Simulation summary

PBE gives a (110) slab of zinc-blende indium monoantimonide [F-43m] (film thickness 7.0 Å) an ionization potential (IP) of 4.59 eV. As measured, it has an ionisation energy of 4.77 eV (single crystal, (110) face, 300 K, p-type, 5e14 cm-3, photoelectric emission).
LDA predicts that a sheet of BiInI2Br4 [P1] (2 layers) has an ionization potential (IP) of 6.52 eV.